Calculated properties

Ti₃Nb₂W₂N₇ (space group P3m1, #156), Ta at the Nb position (site 1 of 2), 16.7% Ta doping / DFT (PBEsol) / average DOS within approximately ±0.4 eV of the Fermi level: 0.368 states/eV per atom